First-principles data

At the DFT (r2SCAN) level, the titanium copper antimonide Ti5CuSb3 (No. 193) shows a net spin moment of 0.00 μ_B/atom.
At the DFT (r2SCAN) level, a (11-21) slab of scandium manganese silicide ScMnSi (No. 189) (remark: on the MnSi side of (11−21), next to Mn and Sc) shows a r2SCAN CH4* dissociation barrier of 0.95 eV, an activation barrier Ea for dissociative adsorption of CH4(g) calculated with the r2SCAN functional of 0.696 eV, a CH4 dissociated-state energy with the fragments next to each other (r2SCAN meta-GGA) of -1.53 eV and an energy of the CH4 dissociation transition state with the r2SCAN functional of 0.70 eV.
According to DFT (r2SCAN), ordered NiGe0.5Si0.5 (No. 11) has a ρ of 7.18 g/cm^3, an E_hull (compound itself excluded from the hull) of 33 meV per atom, a cohesive energy Ec of 4.83 eV per atom and a D(EF) of 0.27 per eV per atom.
According to DFT (r2SCAN), a (10-12) slab of Hf2Mn3Ir intermetallic (No. 194) has an E_surf of 2.24 J m⁻².
At the DFT (r2SCAN) level, Rh8InK7Rb16Cl48 (No. 164) shows a shear modulus of 7 GPa and an elastic modulus (E) of 16 GPa.
According to DFT (r2SCAN), ordered Cd0.125Zn0.875Se (No. 216) has a ρ of 5.32 g/cm^3, an E_hull (compound itself excluded from the hull) of 12 meV per atom and a cohesive energy Ec of 2.80 eV per atom.
According to the study of adsorption in HSE06+D4 (starting from r²SCAN's structures), the (10-10) surface of InTi3N2 (P63/mmc) has an adsorption energy ΔE_O calculated with HSE06+D4 of -1.79 eV.
At the r²SCAN+rVV10 level, the niobium selenide Nb2Se (No. 129) (remark: metallic, and in good metals electrons carry most of the heat) shows an average sound velocity vm of 2.54 km/s, a longitudinal sound velocity along the fastest direction of 6.01 km/s, a speed of the slowest acoustic mode in its slowest direction of 1.78 km/s, an acoustic impedance Z (polycrystal) of 33.5 MRayl and a minimum lattice thermal conductivity at 300 K (Cahill model) of 0.68 W/m·K.
According to PET-MAD, in a cluster expansion on structures that the potential relaxed and DFT didn't, Sr2PdCu intermetallic (No. 11) (pair: Cu Pd) (remark: not scaled to DFT) has a fractional antisite occupancy at 1000 K from a cluster expansion fitted to a machine-learning interatomic potential and scaled to DFT of 50 % and a chemical ordering energy from a cluster expansion fitted to a machine-learning potential and rescaled to DFT of 13 meV per atom.
At the DFT (r2SCAN) level, Ge32TeSe31 (No. 221) shows a ΔHf of -0.13 eV per atom.
At the a search for surface states (r²SCAN+rVV10) level, the copper cadmium gallium sulfide CuCdGaS3 (No. 8) shows a calculated band gap of the surface at the semilocal level of 0.58 eV.
At the DFT (r2SCAN) level, a (11-26) slab of zirconium niobium boride Zr2NbB6 (No. 191) shows an E_surf of 2.69 J m⁻².
According to HSE06, as a correction to r²SCAN, the (110) surface of LuVO4 (C2/m) has an E_vac − EC (HSE06) of 2.85 eV and an IP (HSE06) of 7.67 eV.
At the DFT (r2SCAN) level, the scandium oxide Sc2O (No. 164) shows an average surface energy of the equilibrium crystal shape of 1.21 J m⁻², a fraction of the Wulff shape covered by the predominant {hkl} family of 66 %, a flatness of the equilibrium crystal shape of 1, an elongation of the equilibrium morphology of 1.13, a sphericity of the Wulff shape of 0.91 and a 5 nm particle formation energy of -1.961 eV per atom.
According to DFT (r2SCAN), Ta4MoFe intermetallic (No. 123) has a ΔHf of -0.10 eV per atom.
At the DFT (r2SCAN) level, a (210) slab of titanium zinc oxide Ti3Zn2O (No. 213) shows an E_surf of 2.00 J m⁻².
According to a fit to the RPA's screening (on r²SCAN's bands), spinel ZnIn2O4 (Fd-3m) has a screening wave vector of 1.39 Å⁻¹.
At the DFT (r2SCAN) level, a (11-20) slab of WC-type osmium monoboride shows a work function Φ of 4.83 eV.
According to the study of doping limits (r²SCAN+rVV10, against HSE06's band edges), Ga2Te3 (Cc) has an n-type doping limit below the conduction band minimum of 0.20 eV and an E_pin(p-type) − E_VBM of -0.24 eV.
At the the study of adsorption in HSE06 (starting from r²SCAN+rVV10's structures) level, the (010) surface of CuIn2AsTe2 (Cc) shows a ΔE_H* (HSE06) of 0.10 eV.
At the DFT (r2SCAN) level, a (001) slab of LaAu4 intermetallic (No. 139) shows an E_surf of 0.87 J m⁻².
According to DFT (r2SCAN), a (10-12) slab of Ti5Sn3 intermetallic (No. 193) has a work function Φ of 4.28 eV.
According to a search for hops corrected in HSE06 (with a learned potential, which alone relaxed some or all structures), the strontium iron oxide Sr3Fe2O5 (No. 71) (ion: O, by: vacancy, directions: 1) (remark: here with no correction for the supercell's size) has a HSE06 migration energy for vacancy-mediated O diffusion along the most favorable pathway of 0.78 eV.
At the DFT (r2SCAN) level, a (100) slab of barium thiocyanate (No. 15) shows an E_vac − E_CBM (semilocal DFT) of 2.46 eV and a semilocal IP of 6.84 eV.
At the r²SCAN+rVV10 level, the thallium zinc tin telluride Tl2ZnSnTe4 (No. 121) shows a net spin moment of 0.00 μ_B/atom.
At the DFT (r2SCAN) level, monoclinic lithium zirconate (No. 15) shows a V/N of 10.1 Å³/atom.
Measurements on ZrB (Fm-3m) find a density of 6.7 g/cm³ (cubic, theoretical density). At the DFT (r2SCAN) level, cubic zirconium monoboride shows a ρ of 5.72 g/cm^3, a cohesive energy Ec of 6.36 eV per atom and a D(EF) of 0.552 per eV per atom.
At the G₀W₀@r²SCAN level, the beryllium aluminum telluride BeAl2Te4 (No. 82) (start: r²SCAN) shows a minimum direct band gap Eg (G0W0 on r2SCAN) of 2.96 eV and a minimum direct gap minus fundamental gap from G0W0 on top of r2SCAN of 0.00 eV.
At the hybrid DFT (HSE06) level, the terbium copper oxide TbCuO2 (No. 166) (remark: 4f levels left out) shows a calculated smallest valence-to-conduction band separation at the same k-point of 3.96 eV.
At the DFT (r2SCAN) level, the neodymium nickel cobalt oxide Nd2NiCoO6 (No. 14) (remark: 4f moments left out) shows a net spin moment of 0.30 μ_B/atom.
According to r²SCAN+rVV10, Zr6C2N (No. 136) has a ΔHf of -0.94 eV per atom.
At the DFT (r2SCAN) level, a (20-21) slab of PtTl intermetallic (No. 194) shows a work function Φ of 4.34 eV.